Calculated properties

compound	space group	case	theory	result
InN3Zr4	P6_3/mmc	start: r²SCAN	G0W0 from r2SCAN	lifetime of electrons at 2 eV by G0W0 7.8 fs; inelastic mean free path of electrons at 2 eV by G0W0 3.5 nm; lifetime of holes at 2 eV by G0W0 6.9 fs; inelastic mean free path of holes at 2 eV by G0W0 2.7 nm; inelastic mean free path of electrons at 5 eV by G0W0 0.5 nm
orthorhombic LaScO3	Pnma	-	r²SCAN	lattice thermal conductivity along a at 300 K by the Boltzmann equation in r2SCAN 4.71 W/(m K); lattice thermal conductivity along b at 300 K by the Boltzmann equation in r2SCAN 5.23 W/(m K); lattice thermal conductivity along c at 300 K by the Boltzmann equation in r2SCAN 5.50 W/(m K); free path beyond which half of the heat is carried at 300 K by the Boltzmann equation in r2SCAN 71.0 nm; mean lattice thermal conductivity with one isotope of each element at 300 K by the Boltzmann equation in r2SCAN 5.15 W/(m K); share of the heat-carrying phonons' scattering that is by four-phonon collisions at 300 K by the Boltzmann equation in r2SCAN 7.0 %
La2O7Pb4	P-1	-	r2SCAN+rVV10	magnetic moment 0.00 μB per atom
MgNd2	Cmcm	-	r2SCAN+rVV10	bulk modulus 38 GPa